Calculated properties

compound	space group	system	theory	shortest Zr-Si distance (among the unstrained crystal's neighbours, at the highest stress) [Å]	longest Zr-Si distance (among the unstrained crystal's neighbours, at the highest stress) [Å]	shortest Si-Si distance (among the unstrained crystal's neighbours, at the highest stress) [Å]	longest Si-Si distance (among the unstrained crystal's neighbours, at the highest stress) [Å]
zirconium disilicide	No. 63	C49 phase (c < a < b setting), (010)[001] shear, remaining stress components relaxed to zero	r2SCAN	2.63	3.23	2.28	2.62